EV93 run on triclinic C₈H₆N₂O₂Se₄ (P1̄) (remark: doubtful) finished: effective mass of electrons = 0.69 m0